DFT results

We ran r2SCAN on La₃ScMg in C2/m and found that its plasma frequency is 2.18 eV, its square root of the mean-square Fermi velocity is 2.44 ×10⁵ m/s, its ρ0λ product is 27.2 ×10⁻¹⁶ Ω m², its ωp,min is 1.85 eV, its maximum Drude plasma frequency is 2.64 eV and its ρ × λ (best axis) is 19.4 ×10⁻¹⁶ Ω m².

When CaRhO₃ in P2₁/m is calculated with r2SCAN, the plasma frequency is 0.62 eV, the square root of the mean-square Fermi velocity is 0.92 ×10⁵ m/s, the ρ0λ product is 127 ×10⁻¹⁶ Ω m², the ωp,min is 0.36 eV, the maximum Drude plasma frequency is 0.82 eV and the ρ × λ (best axis) is 77.2 ×10⁻¹⁶ Ω m².

We ran r2SCAN on NiPt₃B₂ in C2/m and found that its plasma frequency is 5.56 eV, its square root of the mean-square Fermi velocity is 7.17 ×10⁵ m/s, its ρ0λ product is 12.0 ×10⁻¹⁶ Ω m², its ωp,min is 5.36 eV, its maximum Drude plasma frequency is 5.66 eV and its ρ × λ (best axis) is 11.5 ×10⁻¹⁶ Ω m².

When double hexagonal close-packed cerium is calculated with r2SCAN, the plasma frequency is 4.15 eV, the square root of the mean-square Fermi velocity is 3.08 ×10⁵ m/s, the ρ0λ product is 9.56 ×10⁻¹⁶ Ω m², the ωp,min is 4.12 eV, the maximum Drude plasma frequency is 4.22 eV and the ρ × λ (best axis) is 9.29 ×10⁻¹⁶ Ω m².

When ZrTi₃Ir₄ in P4/mmm is calculated with r2SCAN, the plasma frequency is 4.30 eV, the square root of the mean-square Fermi velocity is 4.79 ×10⁵ m/s, the ρ0λ product is 14.0 ×10⁻¹⁶ Ω m², the ωp,min is 3.74 eV, the maximum Drude plasma frequency is 5.24 eV and the ρ × λ (best axis) is 9.01 ×10⁻¹⁶ Ω m².

When YCoNiGe₂ in I-4m2 is calculated with r2SCAN, the plasma frequency is 4.96 eV, the square root of the mean-square Fermi velocity is 6.13 ×10⁵ m/s, the ρ0λ product is 12.9 ×10⁻¹⁶ Ω m², the ωp,min is 4.40 eV, the maximum Drude plasma frequency is 5.91 eV and the ρ × λ (best axis) is 9.25 ×10⁻¹⁶ Ω m².

When NiRu2Al3 in Cmmm is calculated with r2SCAN, the plasma frequency is 4.93 eV, the square root of the mean-square Fermi velocity is 7.36 ×10⁵ m/s, the ρ0λ product is 15.3 ×10⁻¹⁶ Ω m², the ωp,min is 4.14 eV, the maximum Drude plasma frequency is 5.57 eV and the ρ × λ (best axis) is 12.2 ×10⁻¹⁶ Ω m².

When GaZr₂Te₄ in P2/m is calculated with r2SCAN+rVV10, the plasma frequency is 2.83 eV, the square root of the mean-square Fermi velocity is 4.87 ×10⁵ m/s, the ρ0λ product is 31.0 ×10⁻¹⁶ Ω m², the ωp,min is 1.65 eV, the maximum Drude plasma frequency is 3.33 eV and the ρ × λ (best axis) is 22.3 ×10⁻¹⁶ Ω m².

We ran r2SCAN on Ti₂PdSn in I4/mmm and found that its plasma frequency is 4.50 eV, its square root of the mean-square Fermi velocity is 4.34 ×10⁵ m/s, its ρ0λ product is 12.9 ×10⁻¹⁶ Ω m², its ωp,min is 2.80 eV, its maximum Drude plasma frequency is 5.14 eV and its ρ × λ (best axis) is 10.7 ×10⁻¹⁶ Ω m².

We ran r2SCAN on SrCoNiGe₂ in I-4m2 and found that its plasma frequency is 3.28 eV, its square root of the mean-square Fermi velocity is 4.30 ×10⁵ m/s, its ρ0λ product is 20.5 ×10⁻¹⁶ Ω m², its ωp,min is 2.78 eV, its maximum Drude plasma frequency is 3.51 eV and its ρ × λ (best axis) is 18.0 ×10⁻¹⁶ Ω m².

When NiAl₆Si₂ in P-62m is calculated with r2SCAN, the plasma frequency is 5.64 eV, the square root of the mean-square Fermi velocity is 7.57 ×10⁵ m/s, the ρ0λ product is 13.1 ×10⁻¹⁶ Ω m², the ωp,min is 4.71 eV, the maximum Drude plasma frequency is 7.14 eV and the ρ × λ (best axis) is 9.20 ×10⁻¹⁶ Ω m².

When Ba2YF8 in C2/m is calculated with r2SCAN, the plasma frequency is 0.65 eV, the square root of the mean-square Fermi velocity is 0.56 ×10⁵ m/s, the ρ0λ product is 77.6 ×10⁻¹⁶ Ω m², the ωp,min is 0.33 eV, the maximum Drude plasma frequency is 0.98 eV and the ρ × λ (best axis) is 38.5 ×10⁻¹⁶ Ω m².